At the r2SCAN with HSE06 band edges level, N(O) in α-quartz O2Si shows a zero-phonon line for electron capture in charge state 0 of 3.99 eV, a d_FC (electron capture, initial charge state 0) of 1.24 eV, a mean energy of the phonons coupled to electron capture by a center of charge 0 of 102 meV, a Huang–Rhys factor (lower bound) for electron capture in the 0 charge state of 12.2, a classical CC-diagram barrier to nonradiative electron trapping by a defect of charge 0 of 1.52 eV and a photoluminescence peak energy for radiative recombination of a conduction-band electron with the defect in charge state 0 of 2.75 eV.
According to r2SCAN with HSE06 band edges, V(S) in monoclinic Ga2S3 (Cc, no. 9) (at (0.2, 0.09, 0.63), Wyckoff 4a) has a 300 K emission peak width (FWHM) for capture of a CBM electron by the +2 charge state of 0.61 eV.
According to HSE06, Fe(Ti) in anatase O2Ti (I41/amd, no. 141) has an ε(−1/−2) − E_v of 3.52 eV and an E_c − ε(−1/−2) of 0.16 eV.
According to r2SCAN+rVV10, CdSe3Zn2(33-1) (Cc, no. 9) (CdSe3Zn2 termination above CdSe3Zn2, from the bulk band edges) has a VBM depth below vacuum of 5.92 eV.
At the DD-RSH-CAM level, Se(Mo) in ordered MoSe0.5S1.5 (P3m1, no. 156) (1b site (1/3, 2/3, 0.49)) shows an ε(+1/0) − E_v of 0.08 eV, an E_c − ε(+1/0) of 1.12 eV, an ε(0/−1) − E_v of 0.81 eV and an E_c − ε(0/−1) of 0.39 eV.
At the r2SCAN+rVV10 with HSE06 band edges level, vanadium substituting for Mg in ordered Mg0.8Zn0.2Se (R3m, no. 160) (at (0, 0, 0.4), Wyckoff 3a) shows an emission linewidth at 300 K for hole capture by the 0 charge state of 0.38 eV.
At the r2SCAN with HSE06 band edges level, Fe(Zn) in As4BeGe2Zn (I-4, no. 82) (defect formation energy minimized over growth conditions) shows a formation energy (E_F = E_g/2) of 0.68 eV.
At the r²SCAN level, BaCaSi(101) (Pnma, no. 62) (Ba termination above Si, Ba and Ca) shows a surface formation energy of 0.59 J/m².
At the r2SCAN with HSE06 band edges level, Ni(Mg) in Al2MgN4Si (I-42m, no. 121) shows a zero-phonon line for electron capture in charge state +1 of 2.95 eV, a d_FC (electron capture, initial charge state +1) of 0.63 eV, a mean energy of the phonons coupled to electron capture by a center of charge +1 of 77 meV, a Huang–Rhys factor (lower bound) for electron capture in the +1 charge state of 8.3, a classical CC-diagram barrier to nonradiative electron trapping by a defect of charge +1 of 2.12 eV and a photoluminescence peak energy for radiative recombination of a conduction-band electron with the defect in charge state +1 of 2.31 eV.
At the r2SCAN+rVV10 with HSE06 band edges level, C(i) in 2H-Se2W (defect formation energy minimized over growth conditions) shows a formation energy E_f of the defect with charge +2 for a Fermi level at the top of the valence band of 4.15 eV, a formation energy E_f of the defect with charge +1 for a Fermi level at the top of the valence band of 3.56 eV, a formation energy E_f of the defect with charge 0 for a Fermi level at the top of the valence band of 3.52 eV, a formation energy E_f of the defect with charge -1 for a Fermi level at the top of the valence band of 4.25 eV and a formation energy E_f of the defect with charge -2 for a Fermi level at the top of the valence band of 5.35 eV.
According to r²SCAN, AuLa3S7Si(10-10) (P63, no. 173) (half a plane of Au termination above S) has a mean of the two principal surface stresses (tension positive) of 1.3 N/m.
At the r²SCAN level, PdSnYb(11-21) (P-62m, no. 189) (0.5 Pd (out of PdSn) termination above 2 Pd) shows a work function Φ of 3.60 eV.